Calculated properties

## AuIn4 (110) surface (Ccce), 11.1 Å film
DFT (PBEsol) results
vacuum work function: 4.11 eV

## Pb3SiC2 (P3m1), 2D slab, 2 layers
DFT (LDA) results
remark: doubtful
vacuum work function: 4.81 eV

## TiAu2, slab cut parallel to the (001) plane, about 13 Å thick
DFT (PBEsol) results
vacuum work function: 5.26 eV

## hcp Fe (0001) surface (P6_3/mmc), 3.8 Å film
DFT (PBE) results
remark: doubtful
vacuum work function: 5.02 eV
expt.: Fe (bcc, Im-3m): work function 4.7 eV (photoelectric)

## TaNbAsP (100) surface (Imm2), 10.0 Å film
revPBE results
vacuum work function: 4.50 eV

## ordered Ta0.5Nb0.5C (11-20) surface (P-6m2), 6.1 Å film
DFT (PBE) results
vacuum work function: 3.79 eV

## BiSbS3, magnesium replacing bismuth in a sheet, 1 in 4
DFT (PBE) results
remark: doubtful
vacuum work function: 5.91 eV

## Nb2W3Mo2 (C2/m), (100) surface, 9.9 Å film
DFT (PBE) results
vacuum work function: 3.84 eV